DFT results

tetragonal AlTiN2 [I41/amd], Re_i migration, chemically ordered alloy | DFT-r2SCAN | Bader charge of Re (in the lowest state): -0.43 e | magnetic moment of Re (in the lowest state): 0 μB | relaxation volume (in the lowest state): 28.5 Å³ | shortest Re-N distance (in the lowest state): 1.91 Å | shortest Re-Al distance (in the lowest state): 2.17 Å | shortest Re-Ti distance (in the lowest state): 2.34 Å
hexagonal WC [P-6m2], rhenium on the tungsten site (ReW) | DFT-r2SCAN | Bader charge of Re: 1.04 e | magnetic moment of Re: 0 μB | relaxation volume: -1.1 Å³ | shortest Re-C distance: 2.18 Å | shortest Re-W distance: 2.84 Å
lone rhenium adatom on suspended monolayer 1H-WS2 with one oxygen dopant replacing an S atom of the upper face, at its adsorption site for approach from above | r²SCAN+rVV10 | Bader charge of Re: 0.78 e | Hirshfeld moment of Re: 2.10 μB | net spin moment: 3 μB | shortest Re-O distance: 1.89 Å | shortest Re-S distance: 2.37 Å | shortest Re-W distance: 2.50 Å
substitutional rhenium on an tungsten site in a-WSi2, arithmetic mean over sites | DFT-r2SCAN (remark: a learned potential made the glass) | Bader charge of Re: -0.66 e | Bader volume of Re: 17.7 Å³ | magnetic moment of Re: 0 μB | distance from Re to its nearest atom: 2.44 Å